Simulation summary

Formula & Theory & Valence offset (film less substrate) [eV] & Conduction offset (film less substrate) [eV] \\
\hline
AlF3(10-14)/trigonal SiO2(01-11) stack & r2SCAN+rVV10 with HSE06 band edges & -3.36 & -0.475 \\
SrSnO3(010)/Ba3TiS5(001) stack & r2SCAN+rVV10 with HSE06 band edges & -2.79 & -1.42 \\
Ba2HfS4(110)/Ba2ZrS4(110) stack, coincidence cell 2 & r2SCAN+rVV10 with HSE06 band edges & -0.0380 & 0.223 \\
SnO(001)/t-ZrO2(100) stack & r2SCAN+rVV10 with HSE06 band edges & 2.73 & -2.72 \\
F-43m GaN(100) on F-43m BP(100), fit 2 & r2SCAN+rVV10 with HSE06 band edges & -1.93 & -0.881 \\
RbBr(100)/Zn3Mo2O9(101) stack & r2SCAN+rVV10 with HSE06 band edges & 0.417 & 1.37 \\
R-3c RhF3(01-12) on R-3c TeO3(01-12) & r2SCAN+rVV10 with HSE06 band edges & 1.37 & 1.43 \\
P42/nmc ZrO2(101) on P-3m1 CaMg2As2(0001) & r2SCAN+rVV10 with HSE06 band edges & -3.73 & 0.121 \\
RbF(100)/TeO2(100) stack & r2SCAN+rVV10 with HSE06 band edges & -1.17 & 2.45 \\
Fm-3m K2O(111) on I4/mmm Sr2TiO4(001) & r2SCAN+rVV10 with HSE06 band edges & 1.19 & 0.875 \\
TiO2(112) (I4_1/amd)/CaGeN2(001) stack & r2SCAN+rVV10 with HSE06 band edges & -2.30 & -2.72 \\
TiO2(110) (P4_2/mnm)/MoO3(100) stack & r2SCAN+rVV10 with HSE06 band edges & 1.47 & 1.64 \\